Calculated properties

Within HSE, Bᵢ in BiSbTe₃ (P2/m) (ordered structure, atoms exchanged with the bulk elements) (remark: an unsure finite-size correction; a lower state may be missing; not checked against measurements) is found to have a defect formation energy E^f for a mid-gap Fermi level of 2.07 eV, an equilibrium charge state for a mid-gap Fermi level of 1 e, a formation energy (charge +3, Fermi level at VBM) of 1.17 eV and a formation energy (charge +1, Fermi level at VBM) of 1.75 eV.
Rh on Ga's site in Ga3AlP4 (P-43m) (an ordered alloy, with the pure elements as reservoirs) was studied in HSE (remark: a hybrid suits this metal reservoir poorly; not checked against measurements), where its defect formation energy E^f for a mid-gap Fermi level equals 1.57 eV, its equilibrium charge state for a mid-gap Fermi level equals -1 e, its formation energy (charge +2, Fermi level at VBM) equals 1.01 eV, its formation energy (charge -1, Fermi level at VBM) equals 2.72 eV and its formation energy (charge -2, Fermi level at VBM) equals 4.74 eV.
Within r²SCAN with HSE06 band edges, Y_Mg in Zn₃MgSe₄ (P4̄3m) (ordered structure, atoms exchanged with the bulk elements) (remark: not checked against measurements) is found to have a defect formation energy E^f for a mid-gap Fermi level of -0.87 eV and an equilibrium charge state for a mid-gap Fermi level of 1 e.
Within HSE, Ta on Ti's site in rhombohedral BaTiO3 (R3m) (with the pure elements as reservoirs) (remark: a hybrid suits this metal reservoir poorly; not checked against measurements) is found to have a defect formation energy E^f for a mid-gap Fermi level of -0.64 eV, an equilibrium charge state for a mid-gap Fermi level of 1 e, a formation energy (charge +1, Fermi level at VBM) of -2.72 eV and a formation energy (charge 0, Fermi level at VBM) of 0.71 eV.
Within rev-vdW-DF2 with HSE06 band edges, S on Te's site in rhombohedral Bi2Te3 (R-3m) (on the 6c site with 3 Bi + 2 Te neighbours at a mean 3.36 Å, with the pure elements as reservoirs) (remark: not checked against measurements) is found to have a defect formation energy E^f for a mid-gap Fermi level of -0.06 eV and an equilibrium charge state for a mid-gap Fermi level of 0.00 e.
Ti_Zn in ZnMgSe₂ (P4̄m2) (ordered structure, atoms exchanged with the bulk elements) was studied in HSE (remark: a hybrid suits this metal reservoir poorly; not checked against measurements), where its defect formation energy E^f for a mid-gap Fermi level equals -0.45 eV, its equilibrium charge state for a mid-gap Fermi level equals 1 e, its formation energy (charge +2, Fermi level at VBM) equals -2.43 eV, its formation energy (charge +1, Fermi level at VBM) equals -1.93 eV and its formation energy (charge 0, Fermi level at VBM) equals -0.18 eV.
Within r²SCAN with HSE06 band edges, Auᵢ in Zn₄SeS₃ (P4̄3m) (ordered structure, atoms exchanged with the bulk elements) (remark: a lower state may be missing; not checked against measurements) is found to have a defect formation energy E^f for a mid-gap Fermi level of 2.40 eV and an equilibrium charge state for a mid-gap Fermi level of 1 e.
Ca_Ga in cubic gallium phosphide (using elemental reference phases for the atomic chemical potentials) was studied in HSE (remark: not checked against measurements), where its defect formation energy E^f for a mid-gap Fermi level equals 0.86 eV, its equilibrium charge state for a mid-gap Fermi level equals -1 e, its formation energy (charge +1, Fermi level at VBM) equals 1.52 eV, its formation energy (charge 0, Fermi level at VBM) equals 1.64 eV and its formation energy (charge -1, Fermi level at VBM) equals 1.99 eV.